Computed values

According to r²SCANh, trigonal Cu12SbO16P3 (P3m1, #156) has a volume per atom of 12 Å³ per atom.
According to r2SCAN meta-GGA, tetragonal GaInCuAgTe4 (I-4, #82) has a formation energy of -0.4 eV per atom.